amorphous oxide with a metal composition of In:Ga:Zn = 3:1:2, Zn atom (bonded to 4 O; 2.67 Å from the defect) at interstitial H (charge -1; as a hydroxyl; nearest metals In at 2.5 Å, In at 2.6 Å, Zn at 2.6 Å, Zn at 2.7 Å and Zn at 2.7 Å) / DFT (r2SCAN) (remark: not checked against measurements; a learned potential made the glass; metals trap two of the electrons, and in HSE06 such forms are almost never as stable as charge +1; includes a lasting rearrangement of the glass; without the cell's charged background, about 0.2 eV higher per unit of positive charge; with the core hole its sign may differ) / initial-state Zn 1s core-level shift (CLS) from the mean Zn binding energy in the defect-free film: -0.18 eV / Zn 1s binding energy shift without final-state effects, relative to the same atom in the absence of the defect: -0.32 eV